First-principles data

With DFT-HSE06, we obtain for NSc$_3$Zn$_3$ in Fd-3m, no. 227 a theoretical electronic band gap of 0.00 eV.
With DFT-HSE06, we obtain for S$_4$Se$_3$W$_2$ in C2, no. 5 a theoretical electronic band gap of 1.95 eV.
Calculations on K$_3$Se$_4$V in Pnma, no. 62 with DFT-HSE06 yield a theoretical electronic band gap of 2.07 eV.
With DFT-HSE06, we obtain for CaPb2MgTe2O12 in Cmm2 a theoretical electronic band gap of 1.81 eV.
With DFT-HSE06, we obtain for BiO$_6$Ru$_2$ in P-31m, no. 162 a theoretical electronic band gap of 0.65 eV.
Calculations on AlAuCu$_2$ in I4/mmm, no. 139 (treated as non-magnetic) with DFT-r2SCAN yield a theoretical electronic band gap of 0.00 eV.
Calculations on Ag$_7$Bi$_8$Cl$_{48}$Cs$_{16}$Rh in Fm-3m, no. 225 with HSEsol yield a theoretical electronic band gap of 2.14 eV.
Calculations on AlAs$_2$Ca$_2$LiSe in P2/m, no. 10 with DD-r2SCANH with spin-orbit coupling yield a theoretical electronic band gap of 1.90 eV.